Calculated properties

DFT-PBEsol run on SiO2(101) (α-cristobalite, 4.9 single silanols/nm²), band of the Si-O stretch of OH bonded to Si (mixed with the bend of OH bonded to Si; motion of the slab's own bonds; 6 modes per cell) at the reacting site before the step O-H* + SiMe3(OMe) → O-SiMe2(OMe)* + CH4, A_cell = 1.6 nm² (remark: such values missed their lab check in r2SCAN+rVV10) finished: intensity-weighted average harmonic wavenumber = 906 cm^-1
DFT-PBEsol run on clean (110) surface of molybdenum, band of the bend of CH bonded to two C and two Mo (mixed with the bend of CH bonded to two C and Mo; the 4th highest in wavenumber of 5 such; 2 modes per cell) at the reacting site after the step C5H5* → C5H4* + H* (earlier: Cp is adsorbed alone), A_cell = 1.1 nm² (remark: such values missed their lab check in r2SCAN+rVV10; the product may have lower forms) finished: intensity-weighted average harmonic wavenumber = 854 cm^-1
rev-vdW-DF2 run on hydroxylated m-HfO2(-111) with 2.3 terminal and 2.3 bridging OH groups per nm², band of the symmetric N-C stretch of CH3 bonded to N (one mode per cell) at the reacting site after the step O-H* + SiMe2(NMe2)2 → O-SiMe2(NMe2)* + HNMe2, A_cell = 1.3 nm² (remark: such values missed their lab check in r2SCAN+rVV10; the product may have lower forms) finished: harmonic vibrational wavenumber ν̃ = 885 cm^-1
rev-vdW-DF2 run on a-InGaZnO4 with 6.9 surface OH sites per nm², band of the torsion of OH bonded to Ga (one mode per cell) at the reacting site before the step O-H* + Si2Cl6 → O-Si(SiCl3)Cl2* + HCl (SiCl3 = trichlorosilyl), A_cell = 1.2 nm² (remark: such values missed their lab check in r2SCAN+rVV10; one small patch, and a learned potential made the glass) finished: harmonic vibrational wavenumber ν̃ = 299 cm^-1
DFT-PBEsol run on OH-terminated Si(111) (one OH per surface Si atom), band of the bend of OH bonded to Si (5 modes per cell) at the reacting site before the step O-H* + MoO2Cl2 → O-MoO2Cl* + HCl, A_cell = 1.2 nm² (remark: an idealized termination) finished: intensity-weighted average harmonic wavenumber = 905 cm^-1
r²SCAN+rVV10 run on NH2/NH-terminated β-Si3N4(0001) (6.0 NH2 nm⁻², 6.0 NH nm⁻²), band of the symmetric Si-N stretch of NH bonded to two Si (mixed with the skeletal bend at Si bonded to C, N and two O; antisymmetric Si-O stretch of O bonded to C and Si; the higher in wavenumber of 2 such; one mode per cell) at the reacting site after the step N-H* + Si(nPr)(OMe)3 → N-Si(nPr)(OMe)2* + MeOH, A_cell = 1.5 nm² (remark: such values missed their lab check in r2SCAN+rVV10; the product may have lower forms) finished: harmonic vibrational wavenumber ν̃ = 813 cm^-1
DFT-r2SCAN run on wurtzite gallium nitride (P63mc, hexagonal), N–N defect pair (N_i–N_i), charge +1, C1 symmetry, local vibrational mode: the highest of 7, shared by the defect's N and N finished: ω_harm = 1256 cm^-1, harmonic wavenumber ν̃ with both of the defect's nitrogen-14 atoms replaced by nitrogen-15 = 1217 cm^-1
DFT-PBEsol run on Ru(0001)-(2×2)-O (hcp hollow, 1/4 ML), band of the C-H stretch of CH3 bonded to N (the 3rd highest in wavenumber of 3 such; one mode per cell) at the reacting site after the step Ti(NMe2)4 → Ti(NMe2)3* + NMe2*, A_cell = 1.0 nm² (remark: such values missed their lab check in r2SCAN+rVV10; the product may have lower forms) finished: harmonic vibrational wavenumber ν̃ = 2298 cm^-1
rev-vdW-DF2 run on H-terminated 4H-SiC(0001) (one H per surface Si atom), band of the rock of CH3 bonded to N (mixed with the antisymmetric N-C stretch of CH3 bonded to N; the 3rd highest in wavenumber of 3 such; 6 modes per cell) at the reacting site after the step Si-H* + Hf(NMe2)4 → Si-Hf(NMe2)3* + HNMe2, A_cell = 1.0 nm² (remark: the product may have lower forms) finished: intensity-weighted average harmonic wavenumber = 1041 cm^-1
DFT-PBEsol run on hexagonal La2O3(0001) hydroxylated to 10.0 OH groups per nm², band of the symmetric La-O stretch of OH bonded to Hf and two La (mixed with the antisymmetric La-O stretch of O bonded to Hf and three La; skeletal bend at Hf bonded to two Cl and four O; one mode per cell) at the reacting site after the step O-HfCl3* + H2O → O-HfCl2(OH)* + HCl (earlier: HfCl4 binds at O-H and loses Cl as HCl), A_cell = 1.2 nm² (remark: such values missed their lab check in r2SCAN+rVV10; one of several forms of this termination; the product may have lower forms; less sure, as it couples to atoms that were held) finished: harmonic vibrational wavenumber ν̃ = 312 cm^-1
r²SCAN+rVV10 run on hydroxyl-covered (0001) face of alpha-Al2O3 with 15.3 bridged OH groups/nm², band of the umbrella of CH3 bonded to C (one mode per cell) at the reacting site after the step O-SiMe3* + ZnEt2 → O-ZnEt* + SiMe3Et (earlier: SiMe3(NMe2) binds at O-H and loses NMe2 as HNMe2), A_cell = 1.4 nm² (remark: such values missed their lab check in r2SCAN+rVV10; the product may have lower forms) finished: harmonic vibrational wavenumber ν̃ = 1380 cm^-1